Computed values

hybrid DFT (HSE06) run on Pt₂NiZn(100) surface in I4/mmm, No. 139, d_slab = 5.8 Å (remark: doubtful) finished: E_vac − E_F = 4.87 eV